monoclinic Al4Se3Te3 (space group P2/m, No. 10), -0.5% biaxial strain parallel to (001) by PBE+D3(BJ) -> lattice constant a 6.597 Å, lattice constant b 3.745 Å, lattice constant c 9.671 Å, density 5.057 g/cm³, mean distance to the nearest neighbour 2.567 Å, shortest distance from Se to its first shell of neighbours 2.443 Å
Sr2ZrNbO6 (space group P4/mmm) by PBE -> density of states within about 0.2 eV of the Fermi level 0.258 states/eV per atom
cubic AlCoCu (space group F-43m, No. 216), +1% biaxial strain parallel to (111) by PBEsol -> density of states within about 0.2 eV of the Fermi level 1.040 states/eV per atom, mean Fermi velocity 2.554 10⁵ m/s, spin polarisation near the Fermi level -41.27 %, largest spin moment on one atom 0.665 μB
rhombohedral Fe2MnNi2 (space group R-3m, No. 166) by LDA (remark: doubtful) -> magnetic moment 0.54 μB/atom
cubic niobium(IV) carbide, at the lattice parameters of NbN by LDA -> density of states within about 0.2 eV of the Fermi level 0.350 states/eV per atom, mean Fermi velocity 8.325 10⁵ m/s
cubic MoSn (space group P213, No. 198) by LDA+SOC -> density of states within about 0.2 eV of the Fermi level 0.986 states/eV per atom
rock-salt calcium monoselenide by MACE-MPA-0+D3(BJ) (machine-learned potential) -> volume 25.6 Å³/atom
cubic GaN4Y3 (space group P-43m, No. 215) by PBE -> lowest optical phonon at the zone centre (negative if imaginary) 144.4 cm⁻¹
AlB3N2P2 (space group R3m), at 6 GPa by LAK -> electron effective mass 0.43 m_e
cubic AgCu2In (space group F-43m, No. 216), under an applied pressure of 8 GPa by r2SCAN+SOC -> volume 14.5 Å³/atom
orthorhombic GeO4Si (space group Cmmm, No. 65) by PBE -> hole mass (harmonic mean over directions) 1.327 m_e, shear modulus (Hill average) 158.6 GPa, Young's modulus (Hill average) 391.2 GPa, Poisson's ratio (Hill average) 0.233, longitudinal speed of sound in a polycrystal 9.449 km/s
trigonal Pb6S2SeTe3 (space group P31m, No. 157), at the lattice parameters of Hg6SeS2Te3 by PET-OMat-S (machine-learned potential) (remark: without LO-TO splitting) -> highest zone-center phonon 204 cm-1
Bi2Se3, sheet by PBE -> lowest optical phonon at the zone centre (negative if imaginary) 40.30 cm⁻¹
trigonal C2MoSi (space group P3m1, No. 156), +2.4% biaxial strain parallel to (10-10) by LDA -> volume 11.5 Å³/atom
Ir3Pt (space group Pm-3m) by r2SCAN -> Poisson's ratio (Hill average) 0.277, longitudinal speed of sound in a polycrystal 5.184 km/s, transverse speed of sound in a polycrystal 2.881 km/s, elastic Debye temperature 392.2 K
monoclinic lanthanum lutetium oxide (space group P21/m, No. 11) by PBE (remark: doubtful) -> hole mass (harmonic mean over directions) 5.234 m_e
MoTe2, sheet, -1% biaxial strain in its plane by LDA (remark: without LO-TO splitting) -> highest zone-center phonon 297 cm-1
tetragonal zirconium orthogermanate (space group P-4m2, No. 115) by rev-vdW-DF2 -> formation energy -2.50 eV/atom
CrMoO6, sheet by PBEsol -> lowest optical phonon at the zone centre (negative if imaginary) 82.24 cm⁻¹
monoclinic HfSi2Ti (space group P21/m, No. 11), -0.8% strain applied along the [100] axis by PET-OMAD-S (machine-learned potential) -> energy relative to the unstrained cell 0.827 meV/atom, uniaxial stress, positive in tension -2.160 GPa
monoclinic Ag3Cu3Sn2 (space group Pm, No. 6), +1.6% strain applied along the [001] axis by WC -> density of states within about 0.4 eV of the Fermi level 0.262 states/eV per atom
monoclinic As2In7P5 (space group C2, No. 5), C2 site ordering, fraction of unlike pairs = 48% by PET-OMAD-S (machine-learned potential) -> lowest optical phonon at the zone centre (negative if imaginary) 59.37 cm⁻¹
MoSSe, sheet, +1.6% uniaxial strain in its plane, at right angles to a shortest lattice vector by GFN1-xTB (tight binding) -> hole mass (harmonic mean over directions) 1.377 m_e, energy relative to the unstrained cell 1.872 meV/atom, uniaxial stress, positive in tension 1.152 N/m
trigonal AsCd2I (space group P3m1, No. 156) by PET-OMat-S (machine-learned potential) -> elastic constant C44 1.98 GPa, Poisson's ratio (Hill average) 0.430